Relaxed structures from a DFT study of interstitial H at the (101) twin boundary in monoclinic HfO2

They can include metastable forms and reference structures, such as a clean host or a free molecule. Learned potentials proposed many of the starting structures, and made any amorphous part.

A periodic cell (HHf80O160, charge -1), relaxed in r2SCAN:
241
Lattice="5.1817 7.9432 0 -5.1817 7.9432 0 0 0 33.8204" pbc="T T T"
Hf -2.698 7.931 0.135
Hf 2.484 7.931 0.135
O -3.822 5.965 0.197
O 1.36 5.964 0.197
O -1.025 9.106 0.313
O 4.157 9.106 0.313
O -1.583 6.855 1.506
O 3.599 6.855 1.506
O 1.258 3.791 1.571
Hf -0.178 5.412 1.64
O 1.258 11.734 1.571
Hf -0.178 13.355 1.639
Hf 0.21 1.968 1.751
O -1.362 3.667 1.829
Hf 0.21 9.911 1.751
O -1.362 11.61 1.829
O -3.602 8.38 1.915
O 1.58 8.38 1.915
O -0.987 8.926 3.134
O 4.195 8.926 3.135
O 1.286 5.84 3.158
O 1.286 13.783 3.158
Hf -2.355 7.437 3.37
Hf 2.827 7.437 3.371
Hf 2.394 4.007 3.46
Hf 2.394 11.95 3.46
O 0.977 2.55 3.687
O -1.239 5.625 3.661
O 0.977 10.494 3.687
O -1.239 13.568 3.661
O -1.634 2.989 4.808
O -3.85 7.882 4.833
O 1.332 7.882 4.833
O -1.634 10.932 4.808
Hf -0.207 1.556 5.037
Hf -0.208 9.499 5.036
Hf 0.231 6.059 5.149
Hf 0.231 14.002 5.148
O -1.324 7.677 5.328
O 3.858 7.677 5.328
O 1.701 4.669 5.361
O 1.701 12.613 5.36
O 1.277 1.996 6.52
O -0.888 5 6.499
O 1.276 9.94 6.519
O -0.889 12.943 6.497
Hf -2.354 3.609 6.73
Hf -2.356 11.551 6.73
Hf -2.8 8.117 6.832
Hf 2.382 8.117 6.832
O -1.247 9.731 7.01
O 3.935 9.732 7.011
O -4.282 6.742 7.052
O 0.9 6.742 7.054
O 1.343 4.054 8.197
O -1.686 7.04 8.171
O 3.494 7.041 8.171
O 1.344 11.998 8.197
Hf -0.207 5.66 8.423
Hf -0.209 13.604 8.418
Hf 0.231 2.223 8.513
Hf 0.233 10.169 8.509
O -1.321 3.837 8.702
O -3.466 8.791 8.733
O 1.715 8.791 8.733
O -1.321 11.781 8.7
O -0.884 9.094 9.845
O -3.911 6.099 9.886
O 1.271 6.103 9.89
O 4.296 9.091 9.85
Hf -2.356 7.709 10.098
Hf 2.818 7.709 10.101
Hf 2.377 4.28 10.198
Hf 2.381 12.223 10.197
O 0.904 2.893 10.402
O -1.252 5.891 10.387
O 0.91 10.833 10.402
O -1.253 13.836 10.381
O -1.67 3.222 11.545
O -1.667 11.168 11.536
O -3.84 8.146 11.567
O 1.343 8.15 11.58
Hf -0.203 1.824 11.783
Hf -0.207 9.772 11.776
Hf 0.224 6.324 11.922
Hf 0.225 14.271 11.895
O 1.667 4.907 12.095
O 3.869 7.948 12.068
O -1.31 7.955 12.059
O 1.66 12.849 12.094
O 1.284 2.272 13.211
O -0.965 5.336 13.236
O 1.271 10.212 13.229
O -0.965 13.282 13.227
Hf -2.383 3.868 13.46
Hf -2.376 11.815 13.466
Hf -2.797 8.384 13.553
Hf 2.375 8.38 13.557
O -1.235 2.043 13.743
O -1.246 10.004 13.741
O -4.193 6.915 13.774
O 0.991 6.911 13.799
O 1.369 4.219 15.039
O 3.593 7.44 15.005
O -1.565 7.484 14.98
O 1.341 12.19 15.081
Hf -0.215 5.886 15.237
Hf -0.204 13.868 15.181
Hf 0.206 2.502 15.292
O -1.314 4.075 15.305
Hf 0.206 10.428 15.285
O -3.585 9.006 15.361
O 1.681 9.055 15.386
O -1.257 12.035 15.357
O -4.213 6.816 16.612
O 0.97 6.906 16.576
O -1.276 9.852 16.725
O 3.897 9.881 16.746
Hf 2.714 7.94 16.801
Hf -2.488 7.958 16.786
H 0.102 4.837 17.031
O -1.638 6.046 17.039
Hf -2.451 3.957 17.052
O 3.845 5.9 17.099
Hf -2.425 11.864 17.094
O 1.098 10.679 17.227
O 1.152 2.673 17.251
Hf 0.12 6.272 18.365
O 1.567 12.93 18.428
O 1.781 5.088 18.479
O -1.222 8.043 18.488
O 3.948 8.074 18.491
Hf 0.2 14.399 18.539
Hf -0.167 1.946 18.666
O 1.394 8.149 18.749
Hf -0.129 9.826 18.66
O -1.526 3.516 18.823
O -3.79 8.191 18.779
O -1.511 11.382 18.845
O 1.006 2.961 20.054
O -1.237 5.989 20.062
O 1.055 10.842 20.059
O -1.219 13.961 20.098
Hf -2.792 4.419 20.284
Hf 2.422 4.413 20.303
Hf -2.325 7.824 20.35
Hf 2.789 7.814 20.346
O -3.878 6.227 20.601
O -0.926 9.298 20.609
O 4.233 9.3 20.6
O 1.322 6.204 20.656
O -3.485 8.866 21.723
O 1.684 8.854 21.741
O -1.292 3.967 21.762
O -1.273 11.915 21.773
Hf 0.248 2.332 21.933
Hf 0.26 10.287 21.939
Hf -0.171 5.78 22.043
Hf -0.181 13.743 22.057
O 1.369 4.148 22.275
O -1.635 7.18 22.276
O 3.541 7.188 22.295
O 1.37 12.115 22.255
O 0.929 6.848 23.435
O -4.245 6.852 23.43
O -1.226 1.912 23.451
O -1.225 9.852 23.45
Hf -2.772 8.236 23.623
Hf 2.403 8.233 23.631
Hf -2.331 3.73 23.734
Hf -2.334 11.669 23.741
O 1.297 2.105 23.944
O 1.296 10.063 23.941
O -0.858 5.106 23.983
O -0.861 13.056 23.986
O 1.738 4.807 25.102
O -1.3 7.797 25.129
O 3.884 7.797 25.133
O 1.738 12.753 25.098
Hf 0.252 6.185 25.321
Hf 0.254 14.131 25.325
Hf -0.185 1.676 25.413
Hf -0.185 9.619 25.414
O -3.817 8.014 25.636
O 1.363 8.017 25.636
O -1.666 3.058 25.663
O -1.666 11 25.666
O 0.918 2.76 26.78
O -1.23 5.752 26.823
O 0.918 10.704 26.78
O -1.229 13.695 26.824
Hf 2.399 4.136 27.002
Hf 2.4 12.079 26.999
Hf -2.338 7.572 27.102
Hf 2.844 7.572 27.104
O 1.294 5.959 27.313
O -0.87 8.961 27.334
O 4.311 8.962 27.335
O 1.293 13.902 27.313
O -1.31 3.698 28.505
O -3.466 8.635 28.471
O 1.716 8.636 28.472
O -1.31 11.64 28.506
Hf 0.244 2.081 28.685
Hf 0.244 10.024 28.685
Hf -0.194 5.521 28.795
Hf -0.193 13.464 28.796
O 1.345 3.905 28.999
O -1.622 6.954 29.026
O 3.56 6.953 29.026
O 1.345 11.848 28.999
O -4.195 6.517 30.146
O 0.986 6.518 30.146
O -1.229 9.593 30.174
O 3.953 9.593 30.174
Hf -2.778 7.973 30.372
Hf 2.404 7.973 30.372
Hf -2.345 11.404 30.464
Hf 2.836 11.405 30.463
O -0.978 4.949 30.697
O -3.886 9.807 30.674
O 1.295 9.807 30.674
O -0.977 12.893 30.698
O 1.585 4.406 31.918
O 1.585 12.35 31.918
O -1.355 7.636 32.004
O 3.826 7.636 32.004
Hf 0.214 5.938 32.082
Hf 0.215 13.881 32.083
Hf -0.173 1.439 32.191
Hf -0.173 9.382 32.191
O -1.578 2.881 32.329
O -3.919 7.762 32.26
O 1.263 7.761 32.261
O -1.578 10.824 32.33
O -1.026 5.136 33.519
O -1.026 13.079 33.519
O -3.82 9.936 33.636
O 1.362 9.936 33.636
Hf 2.484 3.958 33.698
Hf 2.484 11.901 33.698

A periodic cell (HHf80O160, charge -1), relaxed in r2SCAN:
241
Lattice="5.1817 7.9432 0 -5.1817 7.9432 0 0 0 33.8204" pbc="T T T"
Hf -2.733 7.968 0.138
Hf 2.449 7.968 0.138
O -3.854 6.002 0.192
O 1.328 6.001 0.192
O -1.061 9.146 0.308
O 4.121 9.146 0.309
O -1.614 6.894 1.502
O 3.567 6.894 1.502
O 1.223 3.829 1.571
Hf -0.211 5.45 1.644
O 1.223 11.773 1.57
Hf -0.211 13.393 1.644
Hf 0.175 2.005 1.756
O -1.396 3.706 1.822
Hf 0.176 9.949 1.752
O -1.396 11.649 1.821
O -3.637 8.416 1.911
O 1.545 8.417 1.91
O -1.023 8.966 3.131
O 4.162 8.965 3.134
O 1.257 5.875 3.156
O 1.257 13.818 3.156
Hf -2.385 7.472 3.373
Hf 2.798 7.474 3.373
Hf 2.364 4.04 3.466
Hf 2.364 11.983 3.465
O 0.948 2.583 3.685
O -1.269 5.661 3.656
O 0.948 10.525 3.681
O -1.268 13.605 3.657
O -1.658 3.023 4.807
O -3.879 7.916 4.832
O 1.304 7.916 4.828
O -1.658 10.971 4.808
Hf -0.231 1.59 5.048
Hf -0.235 9.534 5.04
Hf 0.204 6.093 5.149
Hf 0.203 14.032 5.154
O -1.35 7.713 5.324
O 3.833 7.712 5.326
O 1.67 4.698 5.359
O 1.67 12.638 5.357
O 1.253 2.03 6.522
O -0.921 5.039 6.495
O 1.252 9.969 6.514
O -0.923 12.982 6.5
Hf -2.386 11.584 6.739
Hf 2.806 11.579 6.733
Hf 2.36 8.149 6.836
Hf -2.828 8.151 6.834
O -4.296 6.763 7.048
O 0.886 6.764 7.046
O -1.275 9.768 7.008
O 3.913 9.765 7.017
O 1.315 4.083 8.209
O -1.693 7.085 8.166
O 3.487 7.089 8.175
O 1.319 12.018 8.195
Hf -0.229 5.69 8.418
Hf -0.229 13.635 8.425
Hf 0.206 10.197 8.513
Hf 0.207 2.251 8.557
O -1.339 3.868 8.698
O -3.501 8.806 8.73
O 1.683 8.815 8.727
O -1.347 11.82 8.704
O -3.913 6.119 9.883
O 1.249 6.147 9.877
O -0.935 9.148 9.851
O 4.267 9.14 9.888
Hf -2.373 7.735 10.093
Hf 2.802 7.752 10.104
Hf 2.349 4.318 10.212
Hf 2.362 12.214 10.199
O 0.911 2.91 10.438
O -1.267 5.923 10.385
O 0.896 10.826 10.395
O -1.25 13.884 10.377
O -3.867 8.18 11.539
O -1.68 3.261 11.571
O 1.294 8.205 11.576
O -1.652 11.266 11.559
Hf -0.266 9.806 11.79
Hf -0.205 1.818 11.886
Hf 0.202 6.388 11.886
Hf 0.229 14.307 11.884
O 1.582 12.807 12.046
O 1.689 5.028 12.088
O -1.374 8.003 12.07
O 3.792 7.965 12.063
O 1.292 2.562 13.21
O -0.976 5.399 13.232
O -0.961 13.392 13.242
O 1.2 10.244 13.26
H 0.284 0.724 13.52
Hf -2.414 3.972 13.454
Hf 2.341 8.452 13.54
Hf -2.377 11.909 13.476
Hf -2.967 8.472 13.551
O -1.383 2.167 13.779
O -3.958 6.691 13.795
O 0.984 6.962 13.786
O -1.312 10.048 13.759
O -1.564 7.53 15.022
O 3.642 7.509 14.998
O 1.389 4.297 15.139
O 1.378 12.159 15.132
Hf -0.161 13.906 15.149
Hf 0.173 2.52 15.221
Hf -0.216 5.99 15.175
Hf 0.168 10.438 15.272
O -1.225 12.097 15.347
O -1.237 4.162 15.354
O 1.585 9.009 15.415
O -3.574 9.066 15.433
O -4.148 6.802 16.616
O 1.033 6.785 16.62
O -1.364 9.929 16.738
O 3.822 9.914 16.714
Hf 2.723 7.942 16.762
Hf -2.46 7.96 16.769
Hf -2.478 3.955 17.024
Hf -2.491 11.923 17.02
O -1.35 5.939 17.121
O 3.835 5.939 17.11
O 1.015 2.805 17.215
O 1.039 10.707 17.237
O 1.59 5.054 18.419
O 1.581 12.986 18.406
Hf 0.182 6.495 18.54
O -1.26 8.118 18.487
O 3.92 8.116 18.479
Hf 0.18 14.437 18.534
Hf -0.206 1.994 18.638
Hf -0.214 9.942 18.655
O -1.584 3.517 18.829
O -3.83 8.246 18.77
O 1.355 8.238 18.77
O -1.585 11.47 18.83
O 0.976 2.984 20.05
O -1.284 6.066 20.078
O 3.9 6.069 20.077
O 0.974 10.929 20.058
Hf -2.826 4.462 20.262
Hf 2.356 4.462 20.265
Hf -2.398 7.893 20.36
Hf 2.785 7.894 20.357
O -3.938 6.272 20.578
O 1.243 6.273 20.586
O -0.985 9.352 20.61
O 4.199 9.351 20.602
O -3.545 8.915 21.729
O 1.638 8.917 21.729
O -1.337 4.021 21.752
O -1.336 11.965 21.755
Hf 0.202 2.398 21.932
Hf 0.205 10.344 21.939
Hf -0.233 5.839 22.046
Hf -0.233 13.783 22.046
O 1.319 4.223 22.25
O -1.7 7.232 22.282
O 3.483 7.233 22.282
O 1.321 12.17 22.251
O -1.28 1.964 23.442
O -4.302 6.904 23.418
O 0.879 6.904 23.419
O -1.28 9.907 23.444
Hf -2.83 8.291 23.63
Hf 2.352 8.29 23.629
Hf -2.386 3.783 23.73
Hf -2.387 11.725 23.731
O 1.243 2.17 23.934
O 1.243 10.114 23.935
O -0.908 5.161 23.973
O -0.909 13.105 23.973
O 1.687 4.862 25.091
O -1.349 7.849 25.122
O 3.833 7.85 25.122
O 1.687 12.805 25.091
Hf 0.204 6.239 25.319
Hf 0.204 14.181 25.318
Hf -0.237 1.731 25.411
Hf -0.237 9.674 25.413
O -3.867 8.066 25.625
O 1.315 8.066 25.625
O -1.716 3.112 25.654
O -1.716 11.055 25.655
O 0.873 2.81 26.772
O -1.276 5.802 26.813
O 0.873 10.754 26.772
O -1.276 13.745 26.813
Hf 2.353 4.187 27
Hf 2.353 12.13 26.999
Hf -2.385 7.622 27.101
Hf 2.797 7.622 27.101
O 1.247 6.009 27.305
O -0.917 9.013 27.327
O 4.265 9.013 27.326
O 1.247 13.952 27.305
O -1.354 3.747 28.497
O -3.513 8.681 28.465
O 1.669 8.681 28.465
O -1.354 11.691 28.497
Hf 0.201 2.13 28.684
Hf 0.201 10.073 28.684
Hf -0.237 5.57 28.796
Hf -0.237 13.514 28.795
O 1.302 3.951 28.992
O -1.666 7.002 29.017
O 3.516 7.002 29.017
O 1.302 11.894 28.992
O -4.234 6.563 30.141
O 0.948 6.563 30.141
O -1.272 9.64 30.165
O 3.91 9.64 30.164
Hf -2.818 8.021 30.373
Hf 2.364 8.021 30.373
Hf -2.386 11.451 30.463
Hf 2.796 11.451 30.463
O -1.016 4.994 30.691
O -3.928 9.851 30.668
O 1.254 9.851 30.668
O -1.016 12.938 30.692
O 1.547 4.448 31.913
O 1.547 12.392 31.913
O -1.391 7.679 31.993
O 3.791 7.68 31.994
Hf 0.178 5.98 32.083
Hf 0.178 13.923 32.083
Hf -0.21 1.483 32.195
Hf -0.21 9.425 32.194
O -1.616 2.925 32.323
O -3.954 7.803 32.258
O 1.228 7.803 32.258
O -1.616 10.868 32.324
O -1.061 5.179 33.515
O -1.061 13.122 33.515
O 1.325 2.035 33.632
O 1.324 9.979 33.631
Hf 2.448 4 33.701
Hf 2.448 11.944 33.7

A periodic cell (HHf80O160, charge -1), relaxed in r2SCAN:
241
Lattice="5.1817 7.9432 0 -5.1817 7.9432 0 0 0 33.8204" pbc="T T T"
O -0.866 9.121 0.034
O 4.316 9.12 0.034
O -1.421 6.866 1.227
O 3.76 6.866 1.227
O 1.422 3.802 1.293
O 1.422 11.745 1.294
Hf -0.015 5.424 1.359
Hf -0.016 13.367 1.359
Hf 0.372 1.979 1.47
Hf 0.372 9.922 1.47
O -1.197 3.678 1.554
O -3.44 8.39 1.636
O 1.741 8.39 1.636
O -1.197 11.621 1.554
O -3.733 5.848 2.883
O 1.449 5.848 2.883
O -0.823 8.936 2.859
O 4.359 8.936 2.859
Hf -2.192 7.448 3.091
Hf 2.99 7.448 3.091
Hf 2.558 4.017 3.182
Hf 2.558 11.96 3.182
O 1.142 2.559 3.41
O -1.077 5.636 3.385
O 1.142 10.502 3.41
O -1.077 13.58 3.385
O -1.47 2.998 4.534
O -1.469 10.941 4.534
O -3.685 7.89 4.559
O 1.496 7.889 4.56
Hf -0.042 1.565 4.759
Hf -0.042 9.509 4.759
Hf 0.395 6.067 4.871
Hf 0.395 14.011 4.871
O 1.863 4.675 5.086
O -1.159 7.686 5.054
O 4.023 7.686 5.054
O 1.863 12.618 5.086
O -0.724 5.008 6.226
O -3.74 9.946 6.247
O 1.442 9.945 6.248
O -0.725 12.952 6.226
Hf -2.19 3.616 6.454
Hf -2.19 11.559 6.454
Hf -2.634 8.124 6.556
Hf 2.548 8.123 6.559
O -1.081 1.796 6.738
O -1.081 9.74 6.738
O -4.113 6.746 6.779
O 1.069 6.745 6.78
O 1.509 4.058 7.928
O -1.518 7.049 7.898
O 3.662 7.05 7.901
O 1.51 12.001 7.928
Hf -0.041 5.666 8.145
Hf -0.044 13.611 8.144
Hf 0.399 2.229 8.239
Hf 0.399 10.174 8.238
O -1.153 3.842 8.429
O -1.154 11.787 8.431
O -3.301 8.794 8.46
O 1.879 8.794 8.463
O -0.718 1.153 9.582
O -3.743 6.105 9.617
O 1.439 6.105 9.622
O -0.718 9.102 9.58
Hf -2.189 7.716 9.824
Hf 2.988 7.718 9.833
Hf -2.635 4.282 9.925
Hf 2.547 4.28 9.929
O 1.078 2.889 10.133
O -1.083 5.898 10.111
O 1.081 10.832 10.135
O -1.087 13.844 10.111
O -1.497 3.228 11.272
O -3.668 8.157 11.299
O 1.514 8.156 11.313
O -1.495 11.175 11.274
Hf -0.041 1.826 11.511
Hf -0.032 9.769 11.512
Hf 0.402 6.336 11.625
Hf 0.396 14.275 11.621
O 1.824 4.898 11.827
O -1.136 7.954 11.792
O 4.037 7.956 11.809
O 1.826 12.842 11.82
O -0.804 13.298 12.95
O 1.438 2.267 12.967
O -0.797 5.356 12.955
O 1.443 10.195 12.984
Hf -2.198 3.882 13.192
Hf -2.204 11.82 13.196
Hf -2.632 8.391 13.282
Hf 2.556 8.389 13.335
O -1.088 2.049 13.479
O -4.01 6.909 13.492
O 1.187 6.901 13.513
O -1.087 10 13.467
O -1.369 7.471 14.712
O 1.543 4.206 14.83
O 3.805 7.464 14.77
O 1.551 12.191 14.753
Hf -0.032 5.925 14.912
Hf -0.014 13.861 14.906
Hf 0.37 2.453 15.026
Hf 0.385 10.436 15.01
O -1.064 4.096 15.059
O -3.4 8.951 15.109
O -1.081 12.044 15.053
O 1.779 8.99 15.184
O -3.935 6.713 16.32
O 1.227 6.747 16.326
O -1.164 9.882 16.445
O -1.176 1.968 16.468
Hf -2.263 7.895 16.529
Hf 2.913 7.874 16.605
Hf -2.26 3.962 16.78
O -1.15 5.926 16.798
Hf -2.308 11.861 16.765
O -1.12 13.808 16.833
O 1.274 2.632 16.92
O 1.17 10.849 16.916
O 1.588 4.812 18.123
O -1.013 8.078 18.201
O 4.245 8.112 18.196
O 1.861 13.005 18.161
Hf 0.541 6.547 18.281
H 2.514 6.758 18.259
Hf 0.417 14.39 18.275
Hf 0.007 1.993 18.395
Hf -0.015 9.949 18.368
O -3.552 8.168 18.459
O 1.512 8.554 18.509
O -1.411 11.485 18.543
O -1.378 3.49 18.565
O 1.233 2.881 19.806
O -1.029 6.048 19.809
O 1.118 11.007 19.788
O -1.037 13.949 19.793
Hf 2.545 4.428 19.973
Hf -2.607 4.452 20.015
Hf 2.983 7.837 19.979
Hf -2.156 7.856 20.073
O -0.782 1.379 20.317
O -3.711 6.254 20.323
O 1.469 6.265 20.29
O -0.803 9.363 20.316
O 1.836 8.89 21.41
O -1.126 3.986 21.483
O -3.339 8.855 21.458
O -1.151 11.943 21.484
Hf 0.414 10.319 21.644
Hf 0.412 2.341 21.656
Hf -0.027 5.805 21.766
Hf -0.034 13.755 21.76
O 1.512 4.196 21.96
O -1.472 7.213 22.01
O 3.692 7.213 21.961
O 1.529 12.149 21.997
O -4.098 6.871 23.147
O 1.096 6.864 23.134
O -1.075 1.931 23.168
O -1.073 9.881 23.163
Hf -2.625 8.256 23.345
Hf 2.563 8.257 23.301
Hf -2.183 11.695 23.44
Hf -2.181 3.75 23.454
O 1.452 10.077 23.647
O -0.715 5.143 23.694
O -3.733 10.081 23.655
O -0.72 13.088 23.694
O 1.882 4.824 24.811
O -1.144 7.82 24.846
O 4.032 7.82 24.836
O 1.885 12.77 24.819
Hf 0.409 6.212 25.033
Hf 0.403 14.152 25.033
Hf -0.038 1.695 25.126
Hf -0.029 9.641 25.12
O 1.514 8.035 25.343
O -1.507 3.086 25.381
O -3.666 8.036 25.352
O -1.505 11.03 25.372
O 1.076 2.774 26.496
O -1.074 5.774 26.537
O 1.076 10.72 26.494
O -1.078 13.717 26.536
Hf -2.63 4.157 26.716
Hf 2.554 4.153 26.708
Hf -2.183 7.592 26.816
Hf 2.994 7.592 26.808
O -3.735 5.979 27.031
O 1.448 5.978 27.026
O -0.722 8.988 27.047
O 4.46 8.983 27.047
O -1.155 3.717 28.222
O -3.314 8.649 28.19
O 1.867 8.649 28.187
O -1.155 11.661 28.22
Hf 0.399 2.097 28.398
Hf 0.399 10.041 28.397
Hf -0.038 5.538 28.509
Hf -0.041 13.484 28.509
O 1.499 3.921 28.716
O -1.463 6.974 28.741
O 3.717 6.974 28.739
O 1.499 11.864 28.716
O -1.073 1.667 29.89
O -4.039 6.531 29.865
O 1.144 6.53 29.865
O -1.073 9.61 29.889
Hf -2.622 7.988 30.087
Hf 2.56 7.989 30.084
Hf -2.19 3.477 30.178
Hf -2.19 11.42 30.177
O -0.824 4.968 30.415
O -3.73 9.822 30.392
O 1.452 9.822 30.391
O -0.825 12.911 30.415
O 1.741 4.419 31.638
O 1.741 12.362 31.638
O -1.198 7.652 31.723
O 3.983 7.651 31.723
Hf 0.372 5.951 31.799
Hf 0.371 13.895 31.799
Hf -0.015 1.452 31.908
Hf -0.015 9.396 31.908
O -1.42 2.895 32.047
O -3.761 7.774 31.98
O 1.421 7.774 31.98
O -1.42 10.839 32.046
O -0.866 5.148 33.24
O -0.866 13.091 33.24
Hf -2.538 3.97 33.415
O -3.66 9.947 33.357
O 1.522 9.947 33.357
Hf -2.538 11.913 33.414
O -3.662 5.977 33.738
O 1.52 5.977 33.738
Hf -2.538 7.943 33.674
Hf 2.643 7.943 33.674

A periodic cell (HHf80O160, charge -1), relaxed in r2SCAN:
241
Lattice="5.1817 7.9432 0 -5.1817 7.9432 0 0 0 33.8204" pbc="T T T"
O 1.27 5.787 0.238
Hf -2.793 7.747 0.171
Hf 2.389 7.747 0.171
O 1.27 13.73 0.237
O -1.125 8.934 0.358
O 4.057 8.934 0.358
O -1.662 6.671 1.538
O 3.52 6.671 1.538
O 1.182 3.609 1.615
O 1.182 11.552 1.614
Hf -0.256 5.227 1.683
Hf -0.256 13.17 1.684
Hf 0.13 1.786 1.788
Hf 0.13 9.729 1.788
O -1.434 3.478 1.873
O -1.434 11.422 1.874
O -3.678 8.196 1.958
O 1.504 8.197 1.958
O 1.222 5.647 3.202
O -1.048 8.731 3.178
O 4.135 8.732 3.179
O 1.222 13.59 3.202
Hf -2.418 7.248 3.405
Hf 2.765 7.249 3.405
Hf 2.333 3.814 3.502
Hf 2.333 11.757 3.501
O 0.915 2.362 3.728
O -1.298 5.438 3.696
O 0.915 10.305 3.727
O -1.298 13.381 3.696
O -1.688 2.788 4.844
O -1.69 10.731 4.845
O -3.9 7.689 4.874
O 1.282 7.69 4.874
Hf -0.253 1.357 5.078
Hf -0.255 9.3 5.076
Hf 0.182 5.865 5.183
Hf 0.182 13.807 5.185
O 1.66 4.479 5.406
O -1.371 7.475 5.367
O 3.811 7.475 5.367
O 1.662 12.423 5.404
O -0.917 4.792 6.536
O -0.917 12.731 6.537
O -3.941 9.735 6.564
O 1.24 9.737 6.56
Hf -2.392 11.349 6.766
Hf 2.794 11.35 6.763
Hf -2.834 7.911 6.874
Hf 2.349 7.913 6.872
O -1.278 9.527 7.046
O 3.904 9.528 7.049
O 0.861 6.546 7.093
O 0.86 14.489 7.093
O 1.32 3.845 8.242
O -1.72 6.821 8.205
O 3.462 6.819 8.201
O 1.321 11.792 8.235
Hf -0.226 5.449 8.456
Hf 0.21 9.96 8.541
Hf -0.228 13.388 8.457
Hf 0.208 2.017 8.553
O -1.339 3.623 8.737
O -1.343 11.561 8.74
O -3.473 8.594 8.779
O 1.709 8.595 8.776
O 1.262 5.877 9.928
O -0.882 8.86 9.881
O 4.308 8.857 9.887
O 1.262 13.832 9.925
Hf -2.373 7.494 10.134
Hf 2.82 7.489 10.125
Hf 2.373 4.056 10.245
Hf 2.374 12.004 10.233
O -1.258 5.678 10.414
O 0.879 10.639 10.439
O -1.25 13.611 10.414
O 0.888 2.687 10.456
O -1.674 2.967 11.554
O -3.83 7.938 11.622
O 1.346 7.926 11.592
O -1.702 10.914 11.587
Hf -0.185 1.58 11.831
Hf -0.21 9.547 11.803
Hf 0.225 6.106 11.925
Hf 0.233 14.04 11.935
O -1.309 7.724 12.112
O 3.871 7.707 12.09
O 1.718 12.658 12.131
O 1.698 4.717 12.15
O -0.909 5.067 13.249
O 1.275 9.961 13.229
O -0.884 12.992 13.225
O 1.281 2.022 13.323
Hf -2.325 3.618 13.465
Hf -2.357 11.619 13.522
Hf -2.762 8.165 13.62
Hf 2.379 8.152 13.56
O -4.193 6.736 13.847
O 0.942 6.736 13.809
O 3.943 9.729 13.762
O -1.246 9.767 13.791
O 3.544 7.087 14.927
O 1.344 11.876 14.965
O 1.372 4.027 15.127
O -1.601 7.14 15.056
Hf -0.167 5.675 15.226
Hf 0.216 10.205 15.265
Hf -0.09 13.613 15.254
Hf 0.209 2.207 15.379
O -1.269 3.827 15.362
O 1.655 8.82 15.442
O -1.262 11.865 15.373
O -3.385 8.801 15.526
H -2.189 9.367 16.252
O 1.037 6.593 16.648
Hf 2.809 7.639 16.709
O 3.975 9.428 16.672
O -1.385 9.793 16.697
O 0.405 14.985 16.749
Hf -2.766 7.1 16.795
Hf 2.48 11.961 16.896
Hf -2.559 11.803 17.089
O -1.2 5.573 17.165
O 0.854 10.677 17.235
O -1.461 13.579 17.217
O 0.951 2.638 17.282
O -1.509 7.847 18.43
O 1.631 13.167 18.382
O 1.499 4.895 18.49
Hf 0.092 6.338 18.605
O 3.655 7.89 18.6
Hf -0.374 1.786 18.657
Hf -0.347 9.695 18.671
Hf -0.041 14.301 18.71
O -1.823 3.276 18.751
O 1.11 8.123 18.905
O -1.758 11.212 18.878
O -4.1 8.087 19.003
O 0.775 10.822 20.042
O 0.769 2.833 20.085
O -1.386 5.864 20.116
O 3.741 5.857 20.185
Hf 2.268 12.192 20.226
Hf 2.201 4.242 20.318
Hf -2.553 7.684 20.37
Hf 2.604 7.71 20.441
O -1.113 9.135 20.601
O 4.022 9.185 20.647
O 1.116 6.083 20.653
O 1.108 13.98 20.661
O -1.5 3.838 21.777
O -3.665 8.743 21.774
O 1.489 8.758 21.79
O -1.491 11.754 21.812
Hf 0.055 2.194 21.958
Hf 0.045 10.162 21.958
Hf -0.38 5.645 22.086
Hf -0.366 13.57 22.109
O 1.171 4.019 22.303
O -1.837 7.04 22.316
O 3.355 7.057 22.348
O 1.169 11.945 22.302
O 0.745 6.712 23.463
O -1.405 9.705 23.479
O 3.769 9.717 23.486
O 0.749 14.649 23.469
Hf -2.957 8.092 23.662
Hf 2.219 8.101 23.686
Hf -2.527 11.516 23.771
Hf 2.65 11.524 23.757
O 1.117 1.97 23.99
O -1.045 4.96 24.012
O 1.113 9.921 23.998
O -1.043 12.9 24.03
O 1.561 4.658 25.141
O 1.565 12.605 25.14
O -1.473 7.65 25.166
O 3.708 7.654 25.173
Hf 0.079 6.032 25.35
Hf 0.084 13.979 25.361
Hf -0.359 1.533 25.452
Hf -0.36 9.472 25.453
O -1.835 2.911 25.699
O -3.988 7.862 25.676
O 1.193 7.859 25.678
O -1.839 10.847 25.699
O 0.757 2.607 26.82
O 0.756 10.55 26.82
O -1.389 5.595 26.857
O -1.389 13.537 26.86
Hf 2.241 3.983 27.042
Hf 2.243 11.924 27.038
Hf -2.497 7.414 27.135
Hf 2.685 7.413 27.14
O 1.137 5.804 27.354
O -1.028 8.805 27.375
O 4.153 8.807 27.376
O 1.137 13.748 27.355
O -1.456 3.541 28.544
O -3.614 8.472 28.514
O 1.568 8.471 28.515
O -1.457 11.482 28.544
Hf 0.1 1.917 28.72
Hf 0.1 9.86 28.72
Hf -0.339 5.361 28.834
Hf -0.339 13.303 28.836
O 1.203 3.74 29.041
O 1.202 11.683 29.041
O -1.764 6.791 29.061
O 3.418 6.792 29.063
O 0.852 6.352 30.185
O -1.363 9.422 30.209
O 3.819 9.422 30.209
O 0.853 14.294 30.186
Hf -2.908 7.809 30.411
Hf 2.273 7.809 30.413
Hf -2.476 11.234 30.498
Hf 2.706 11.234 30.497
O -1.108 4.783 30.741
O -4.015 9.641 30.717
O 1.166 9.641 30.718
O -1.108 12.726 30.741
O 1.47 4.233 31.96
O -1.475 7.465 32.047
O 3.707 7.465 32.048
O 1.47 12.176 31.96
Hf 0.101 5.762 32.119
Hf 0.101 13.705 32.119
Hf -0.287 1.265 32.236
Hf -0.288 9.208 32.236
O -4.034 7.585 32.304
O 1.147 7.585 32.304
O -1.692 2.706 32.361
O -1.693 10.649 32.362
O -1.118 4.949 33.564
O -1.118 12.892 33.564
Hf 2.386 3.783 33.733
O -3.922 9.756 33.677
O 1.26 9.756 33.676
Hf 2.387 11.726 33.733
